DFT results

When a C atom (in C4H11NSi; bonded to 3 H and Si; one of 2 alike) of the adsorbed product of the step O-SiMe2(NMe2)* + H → O-SiMe2(NMeCH2)* + H2 (earlier: SiMe2(NMe2)2 binds at O-H and loses NMe2 as HNMe2) on hydroxylated α-cristobalite SiO2(101) (single silanols, 4.9 OH/nm²) (coverage 0.61 per nm²) is calculated with PBEsol ΔSCF on r2SCAN+rVV10 geometries (remark: its lab check passed, but had no case like this; the product may have lower forms), the core-level C 1s binding energy (from the vacuum level of the adsorbate-free surface, calibrated to one measured line) is 289.98 eV.